Task: estimate the PBEsol result for a neutral C interstitial defect (C_i) in YNiP (P63/mmc) (simulation box of 36 atoms).
Answer: average DOS within approximately ±0.4 eV of the Fermi level 0.471 states/eV per atom

Task: estimate the N12 result for a neutral O interstitial defect (O_i) in TiIrP (Pnma) (24 atoms per supercell, pure elements as reference) (remark: doubtful: it includes the strain energy of another functional's geometry).
Answer: defect formation energy -0.60 eV

Q: What does HSE06 give for a neutral Al-on-Ni antisite (6-fold site) in Ni2CuAl5 (R3m) (32-atom cell)?
A: The average DOS within approximately ±0.4 eV of the Fermi level is 0.326 states/eV per atom.

Q: What does r2SCAN give for a neutral Ru antisite on the Y site (Ru_Y) (12-fold site) in Y6RuGa2 (P31m) (27 atoms per supercell, pure elements as reference)?
A: The defect formation energy is 0.85 eV.

Task: estimate the HSE06 result for the (100) surface of K2CuNbSe4 (Fddd) (7.1 Å film) (remark: doubtful: it includes the strain energy of another functional's geometry).
Answer: γ_surf 0.87 J m-2

Q: What does PET-OMat-S (machine-learned potential) give for SrCa3Pt2Cu2Al8 (Cm)?
A: The shear modulus (VRH average) is 36.88 GPa, the E_Hill is 91.47 GPa, the highest Gamma-point phonon wavenumber of the calculated cell is 326.0 cm⁻¹, the E_mix (ref. Sr2PtCuAl4 and Ca2PtCuAl4, both Amm2) is 5.025 meV atom⁻¹, the Voigt-Reuss-Hill Poisson ratio ν_VRH is 0.240 and the longitudinal wave velocity of the polycrystalline aggregate is 4.739 km s⁻¹.

Task: estimate the SevenNet-l3i5 (machine-learned potential) result for Nb2CoPtGe2 (Pmc21).
Answer: polycrystalline shear wave velocity 2.430 km s⁻¹ and Debye characteristic temperature from elastic data 327.9 K

Q: What does optB88-vdW give for SnSi4C3Ge2 (Imm2) (remark: doubtful: it includes the strain energy of another functional's geometry)?
A: The ΔEf is 0.26 eV atom⁻¹.

Q: What does SOGGA give for Ba2Pt6AlP (R-3m)?
A: The average DOS within approximately ±0.4 eV of the Fermi level is 0.386 states/eV per atom.

Task: estimate the PBEsol result for the (11-20) facet of DyCd2 (P6/mmm) (t_film = 4.9 Å).
Answer: γ_surf 1.00 J m-2

Task: estimate the HISS result for K6H4ClF (C2/m).
Answer: polycrystalline shear wave velocity 2.556 km s⁻¹ and Debye characteristic temperature from elastic data 294.0 K

Q: What does vdW-DF2 give for the neutral K self-interstitial (K_i) in KFeMo2O8 (P-3m1) (simulation box of 36 atoms)?
A: The total spin moment ms of the cell is 14 μ_B and the maximum site-projected spin moment is 3.845 μ_B.